{"formula": "tungsten sulfoselenide/PtSTe van der Waals heterostructure", "xc": "r2SCAN+rVV10 with HSE06 band edges", "conduction band step from PtSTe to WSeS [eV]": -0.173}
{"formula": "W0.75Mo0.25Se2/hafnium diselenide van der Waals heterostructure", "xc": "r2SCAN+rVV10 with HSE06 band edges", "conduction band step from HfSe2 to W0.75Mo0.25Se2 [eV]": 1.093}
{"formula": "MoSTe/molybdenum sulfide selenide van der Waals heterostructure", "xc": "r2SCAN+rVV10 with HSE06 band edges", "conduction band step from MoSeS to MoSTe [eV]": 0.989}
{"formula": "indium monoselenide/W0.5Mo0.5S2 van der Waals heterostructure", "xc": "r2SCAN+rVV10 with HSE06 band edges", "conduction band step from W0.5Mo0.5S2 to InSe [eV]": -0.031}
{"formula": "tungsten diselenide/titanium nitride bromide van der Waals heterostructure", "xc": "r2SCAN+rVV10 with HSE06 band edges", "remark": "unreliable, as it has next to no gap", "conduction band step from TiNBr to WSe2 [eV]": 1.758}
{"formula": "Mo0.25W0.75Se2 on MoS2", "xc": "r2SCAN+rVV10 with HSE06 band edges", "conduction band step from MoS2 to Mo0.25W0.75Se2 [eV]": 0.543}
{"formula": "palladium disulfide/hafnium diselenide van der Waals heterostructure", "xc": "r2SCAN+rVV10 with HSE06 band edges", "conduction band step from HfSe2 to PdS2 [eV]": 0.741}
{"formula": "W0.75Mo0.25Se2/molybdenum sulfide selenide van der Waals heterostructure", "xc": "r2SCAN+rVV10 with HSE06 band edges", "conduction band step from MoSeS to W0.75Mo0.25Se2 [eV]": 0.731}
{"formula": "InSe on SnSe", "xc": "r2SCAN+rVV10 with HSE06 band edges", "conduction band step from SnSe to InSe [eV]": -0.843}
{"formula": "PdS2 on PtTeS", "xc": "r2SCAN+rVV10 with HSE06 band edges", "conduction band step from PtTeS to PdS2 [eV]": 1.058}
{"formula": "W0.5Mo0.5Se2/cadmium iodide van der Waals heterostructure", "xc": "r2SCAN+rVV10 with HSE06 band edges", "conduction band step from CdI2 to W0.5Mo0.5Se2 [eV]": -0.124}
{"formula": "germanium monosulfide/bismuth oxyiodide van der Waals heterostructure", "xc": "r2SCAN+rVV10 with HSE06 band edges", "conduction band step from BiOI to GeS [eV]": 1.674}
{"formula": "ZrSSe/molybdenum sulfide selenide van der Waals heterostructure", "xc": "r2SCAN+rVV10 with HSE06 band edges", "conduction band step from MoSeS to ZrSSe [eV]": -0.591}
{"formula": "SiH/tungsten disulfide van der Waals heterostructure", "xc": "r2SCAN+rVV10 with HSE06 band edges", "conduction band step from WS2 to SiH [eV]": 1.170}
{"formula": "tin diselenide/hafnium nitride chloride van der Waals heterostructure", "xc": "r2SCAN+rVV10 with HSE06 band edges", "conduction band step from HfNCl to SnSe2 [eV]": -0.964}
{"formula": "MoSeTe/tungsten sulfoselenide van der Waals heterostructure", "xc": "r2SCAN+rVV10 with HSE06 band edges", "conduction band step from WSeS to MoSeTe [eV]": 0.533}